B on C's site next to P on C's site in 4H-SiC (P63mc) (4H polytype, charge +1, spin 1/2, on the quasi-cubic site of C and the quasi-cubic site of C, about C1 symmetry, nucleus: Si with 3 C at 1.87 to 1.88 Å and 1 B at 2.01 Å, 2.01 Å from the atom with the most spin) was studied in PBEsol on HSE06 geometries, where its integrated spin magnetization in the atom's Voronoi volume equals 0.083 electrons.

Within HSE06, the F_O–Sc_Hf center in ferroelectric orthorhombic HfO2 (charge +1, spin 1/2, on the O site with 3 Hf at a mean 2.10 Å, about C1 symmetry, nucleus: Hf with 7 O at 2.03 to 2.24 Å, 2.24 Å from the atom with the most spin) (remark: a lower, rearranged state exists; the electron may be partly the host's own) is found to have an integrated spin magnetization in the atom's Voronoi volume of -0.012 electrons, a p-orbital spin population in the atom's PAW sphere of -0.001 electrons and a d-orbital spin population in the atom's PAW sphere of -0.012 electrons.

Within PBEsol on HSE06 geometries, S on Si's site next to S on Si's site in diamond cubic Si (Fd-3m) (charge +1, spin 1/2, about D3d symmetry, nucleus: Si with 4 Si at 2.35 to 2.37 Å, 2.36 Å from the atom with the most spin, mean of 12 alike) (remark: probably depends on the cell's size; sensitive to the k-mesh) is found to have an integrated spin magnetization in the atom's Voronoi volume of 0.010 electrons.